GGA-PBEsol predicts that Be2Cs2Br5Cl in #8 has an ε(0) of 6.

MS-PBEl predicts that Zn2CdHgSe4 in I-42m has a V/N of 26 Å³ per atom.